First-principles data

Calculations on Rb₂TlNi₂F₇ (rubidium thallium nickel fluoride) (I4/mmm) with r2SCAN+U yield a density-of-states mass of conduction electrons of 5.7 m_e, a CB effective density of states at 300 K of 3.4e+20 per cm³, an energy difference from the first conduction band to the next with the same spin of 0.00 eV, an effective mass of a hole (m*h) of 2.0 m_e, an effective hole mass for density of states calculations of 4.8 m_e and a Nv at 300 K of 2.6e+20 per cm³.